First-principles data

| crystal | symmetry | case | theory | average distance between P and its 6 nearest neighbours [Å] | average distance between As and its 6 nearest neighbours [Å] |
|---|---|---|---|---|---|
| TaWMo2As2P2 | Pm, #6 | (1,1) superlattice | r2SCAN meta-GGA | 2.473 | 2.575 |